TiFeAs in P-62m was studied in mBEEF (remark: doubtful: the cell isn't fully relaxed), where its heat of formation equals -0.66 eV atom⁻¹.
Within OFR2, Si-site Ru (4-fold site) in benitoite-type BaSi4O9 (sublattice concentration 1/8) is found to have a computed energy of the lowest unoccupied state relative to the highest occupied state of 1.307 eV.
Within HSE06, a (110)-oriented film of Mg3RhCu2 (approximately 9 Å thick, with Ag on the outermost Mg sites) is found to have a work function φ of 4.49 eV.
Within PBEsol, W-site Fe in D019 WIr3 in P63/mmc, hexagonal (sublattice concentration 1/6) is found to have a substitution energy E_sub of 1.00 eV.
Se-site As (site 2 of 3) in Zn5S2Se3 in Cm, monoclinic (sublattice concentration 1/9) was studied in PBEsol, where its length of lattice vector a equals 6.735 Å, its cell parameter along the b axis equals 3.890 Å, its lattice constant c equals 16.19 Å, its average distance from the dopant site to its 4 nearest neighbors equals 2.381 Å and its ΔV/V (per-atom volumes) equals -0.130 %.
dizirconium carbide in P-3m1, trigonal was studied in MS-PBEl, where its V/N equals 17.4 Å³/atom.
Ag2Nb3Se6Te (010) in Amm2, orthorhombic (15.2 Å thick) was studied in optB88-vdW, where its mean density of states in a window of roughly ±0.2 eV centred on EF equals 0.229 states/eV per atom.
A two-dimensional structure of CrMnSe4 in P2/m, monoclinic (2-layer-thick film) was studied in r2SCAN+rVV10, where its average nearest-neighbor distance equals 2.472 Å, its thickness between the outermost atoms equals 8.737 Å and its mean interlayer distance equals 5.821 Å.
Within HSEsol+SOC, the (11-20) surface of CsPtF6 in R-3m (4.0 Å film) is found to have a computed bandgap of 0.00 eV.
Within HSE06, Ti-site Ba in Ti3Sn in Pm-3m, cubic (sublattice concentration 1/24) is found to have a substitution energy E_sub of 3.37 eV.
A neutral Sr vacancy in SrNi2Sb2 in P4/nmm (30-atom cell) was studied in r2SCAN, where its mean radial shift ⟨Δr⟩ of the defect's first neighbours (negative if inward) equals -0.017 Å and its maximum atomic displacement in the host lattice equals 0.062 Å.
The (101) surface of Mg4NiCu in P4/mcc (8.0 Å film) was studied in HSE06, where its computed bandgap equals 0.00 eV.
HfCoSi2 (001) in Cmcm, orthorhombic (5.8 Å thick) was studied in PBEsol, where its work function φ equals 4.53 eV.
Mg2PbSiP4 in I-4, tetragonal was studied in r2SCAN+D3(BJ), where its CBM effective mass equals 0.35 m0.
A neutral Ag vacancy in Ag3VSe4 in P-43m (32-atom cell, from the pure elements) was studied in HSE06 (remark: doubtful: it includes the strain energy of another functional's geometry), where its formation energy E_f equals 0.92 eV.
Within PET-OMat-S (machine-learned potential), a neutral vacancy on the Al sublattice in GaAlP2 in P3m1, trigonal (36-atom simulation cell, with respect to the elemental phases) is found to have a formation energy E_f of 4.96 eV.